Simulation summary

Ca4MgGa3 (P4/mmm), neutral vacant gallium site (site 2 of 3), 32-atom supercell, elemental reference states / DFT-LDA (remark: doubtful: it includes the strain energy of another functional's geometry) / E_f: 1.48 eV
CaPtPdAl2 (P4/nmm), neutral aluminum-on-platinum antisite defect, 40-atom supercell, elemental reference states / GGA-PBEsol / E_f: 2.38 eV
Zr2MoSi2 (P4/mbm), neutral Si vacancy, 30-atom cell, from the pure elements / r²SCAN / E_f: 3.60 eV
LaSc3Al8 (Cm), neutral vacant aluminum site (site 4 of 4), 36-atom supercell, elemental reference states / PET-MAD-S 1.6 (machine-learned potential) / E_f: 1.73 eV
4H-silicon carbide, neutral cobalt interstitial, 72-atom supercell, elemental reference states / GGA-PBEsol / E_f: 4.48 eV
SrPdP (P-6m2), neutral hydrogen interstitial, 24-atom supercell, elemental reference states / SCAN+rVV10 (remark: doubtful: it includes the strain energy of another functional's geometry) / E_f: 0.11 eV
NbMo5PtAg (Pmm2), neutral Mo-on-Nb antisite, 32-atom cell, from the pure elements / SOGGA11 (remark: doubtful: it includes the strain energy of another functional's geometry) / E_f: 0.39 eV
Ga3Al3PSb5 (Pmm2), neutral aluminum-on-gallium antisite defect (site 2 of 3), 24-atom supercell, elemental reference states / GGA-PBEsol / E_f: -0.18 eV
Pt2NiCuAl6 (P3m1), neutral Al vacancy (next to 3 Ni and 3 Pt), 30-atom cell, from the pure elements / GGA-PBEsol (remark: doubtful) / E_f: 2.70 eV
MgRh3B (Pm-3m), neutral interstitial boron, 35-atom supercell, elemental reference states / r²SCAN / E_f: -0.69 eV
Y3Sc4N7 (R-3m), neutral Y interstitial, 42-atom cell, from the pure elements / HSE (remark: doubtful: it includes the strain energy of another functional's geometry) / E_f: 6.58 eV
TaMoS3Se (P-3m1), neutral selenium-on-sulfur antisite defect (site 3 of 3), 36-atom supercell, elemental reference states / BEEF-vdW (remark: doubtful: it includes the strain energy of another functional's geometry) / E_f: 0.62 eV